Calculated properties

low-density a-InGaZnO4 (ρ = 5.24 g/cm³), O atom (neighbours Ga at 1.81 Å (which has 4 O), Ga at 1.87 Å (4 O), In at 2.23 Å (6 O)), quenched, defect-free, sample ID 3 by r2SCAN (remark: not checked against measurements; a learned potential made the glass) => initial-state O 1s binding-energy shift (relative to its element's mean in the defect-free film) 0.04 eV